Crystal; Symmetry; Case; Functional; Remark; Result
lanthanum gold zinc silicide (LaAu2ZnSi); I-4m2, No. 119; -; PBEsol; without LO-TO splitting; ω_max(Γ) 273 cm⁻¹
magnesium mercury oxide (Mg5HgO6); P4/mmm, No. 123; -; HSE06; doubtful: it includes the strain energy of another functional's geometry; E_form -2.27 eV per atom
zinc gallium oxide (Zn3Ga2O6); R3m, No. 160; -; r2SCAN; -; directionally averaged hole effective mass (harmonic mean) 1.120 m0
ordered Mg0.5Zn0.25Cd0.25Se; I-4, No. 82; -; PBEsol; -; atomic volume 25.6 Å3/atom
magnesium zinc oxide (Mg5ZnO6); P-4m2, No. 115; at 1.5 GPa; PBEsol; -; "minimum optical phonon frequency ω_min at the Γ point (imaginary modes negative) 129.6 cm⁻¹; mean κ_lat (T = 300 K) 25.37 W/m·K; lattice thermal conductivity perpendicular to the c axis at 300 K 24.13 W/m·K; c-axis lattice thermal conductivity at 300 K 27.85 W/m·K; isotopically pure lattice thermal conductivity κ_pure at 300 K, averaged over x, y and z 26.62 W/m·K"
Nb3Ru; Fm-3m; -; r2SCAN; -; "N(E) within ~0.2 eV of EF 0.539 states/eV per atom; average vF 5.388 10⁵ m/s; direction-averaged Drude plasma frequency 5.868 eV; direction-averaged ρλ 9.809 10⁻¹⁶ Ω m²; ΔE relative to P4/mmm 13.12 meV per atom"
tantalum tungsten nitride (TaW4N5); Amm2, No. 38; -; r2SCAN; -; E_form -0.39 eV per atom
Al2CO (aluminum monoxycarbide); P-4m2, No. 115; -; LDA; doubtful: it includes the strain energy of another functional's geometry; E_form -1.42 eV per atom
RbMgSbI6; P312, No. 149; at 6 GPa; PBEsol; without LO-TO splitting; ω_max(Γ) 274 cm⁻¹
Cs2ZrCl6 (cesium zirconium chloride); P-3m1, No. 164; +1% uniaxial strain along [1-100]; r2SCAN; without LO-TO splitting; ω_max(Γ) 320 cm⁻¹
barium lithium germanide (Ba2Li3Ge); R-3m, No. 166; -; r2SCAN; doubtful: it relaxed to a cell whose proportions differ from the given one's by over 8%; B0 17 GPa
Sr-Ca-Au-Zn compound SrCaAu2Zn; Imm2, No. 44; -; LDA; -; N(E) within ~0.2 eV of EF 0.448 states/eV per atom
RbCdClBr2; P21/m, No. 11; -; PET-OMAD-S (machine-learned potential); -; minimum optical phonon frequency ω_min at the Γ point (imaginary modes negative) 36.23 cm⁻¹
RbP3; I4/mcm; -; PET-OMat-S+D3(BJ) (machine-learned potential); -; E_form 0.15 eV per atom
K-Ca-Cd-Bi compound K2CaCdBi2; P-4m2, No. 115; -; LDA; -; atomic volume 33.4 Å3/atom
GeSi8C; R3m; +1.5% biaxial strain in the (10-10) plane; PBEsol; -; minimum optical phonon frequency ω_min at the Γ point (imaginary modes negative) 69.29 cm⁻¹
Cd-Ag compound Cd2Ag3; Immm, No. 71; -1.5% uniaxial strain along [001]; r2SCAN; -; "N(E) within ~0.2 eV of EF 0.263 states/eV per atom; strain energy 1.141 meV per atom; longitudinal stress in uniaxial tension (+) or compression (−) -1.157 GPa"
Sc-Re-Ni compound ScReNi4; F-43m, No. 216; -; r2SCAN+rVV10; -; "N(E) within ~0.2 eV of EF 0.879 states/eV per atom; spin polarisation near the Fermi level -63.06 %; largest on-site spin moment 1.567 Bohr magnetons"
Sr2P2O7 (strontium pyrophosphate); C2/m, No. 12; -; r2SCAN; -; me* 0.51 m0
LaTiBiO6; P312; -; SCAN; -; E_form -2.56 eV per atom
ordered Zr0.5Ti0.5CoCuIn; P-4m2, No. 115; -; MACE-MPA-0 (machine-learned potential); -; minimum optical phonon frequency ω_min at the Γ point (imaginary modes negative) 44.74 cm⁻¹
Ta-V-Ru compound TaV2Ru; F-43m, No. 216; -; rMS-RPBEl; -; atomic volume 14.4 Å3/atom
yttrium indium sulfide (YInS2); P63/mmc, No. 194; -; PBEsol; -; me* 0.40 m0
ZnAu2Sn; Fm-3m; on the lattice of MgAu2Sn; mBEEF; -; "N(E) within ~0.2 eV of EF 0.369 states/eV per atom; average vF 11.71 10⁵ m/s"
Bi2Te2Se; P21/m, No. 11; -; r2SCAN; -; atomic volume 34.1 Å3/atom
zirconium nickel copper silicide (ZrNiCuSi2); I-4m2, No. 119; -; r2SCAN; without LO-TO splitting; ω_max(Γ) 507 cm⁻¹
Ta-Ru compound Ta3Ru; Fm-3m, No. 225; -; PBEsol; -; "N(E) within ~0.2 eV of EF 0.578 states/eV per atom; average vF 5.268 10⁵ m/s; direction-averaged Drude plasma frequency 5.871 eV; direction-averaged ρλ 9.889 10⁻¹⁶ Ω m²; ΔE relative to P4/mmm 50.63 meV per atom"
NiSe2 (nickel diselenide); P-3m1, No. 164; -; r2SCAN+D3(BJ); without LO-TO splitting; ω_max(Γ) 277 cm⁻¹
Mg-Ga compound MgGa4; I4/m, No. 87; -; r2SCAN; -; "crystallographic density Dx 5.608 g/cm^3; mean nearest-neighbor separation 2.905 Å; cell length a 6.683 Å; c lattice constant 4.021 Å; mean Ga-site bond distance (CN = 12) 2.940 Å"
ordered Mg0.5Zn0.5SiP2; I-4, No. 82; -; PBEsol; -; minimum optical phonon frequency ω_min at the Γ point (imaginary modes negative) 100.5 cm⁻¹
Pb2CdS2Se; Cm, No. 8; +3% biaxial strain in the (001) plane, other dimensions held; LC-ωPBE+SOC; -; calculated minimum direct band gap 5.075 eV
scandium indium gallium nitride (Sc5InGaN7); R3m, No. 160; -; PBEsol; -; calculated minimum direct band gap 1.351 eV